Calculations on an adsorbed Zn monomer at a type-B step (triangular microfacet) on Ru(0001) with transition-state theory on r²SCAN+rVV10 with PBEsol's prefactor (remark: this method missed its lab check on barriers; the program warned about an electronic state; the slab's magnetism may be an artefact) yield a rate per path of hopping on the terrace (25 °C) of 3.2e+10 s⁻¹ and a rate per path of hopping on the terrace (100 °C) of 7.3e+10 s⁻¹.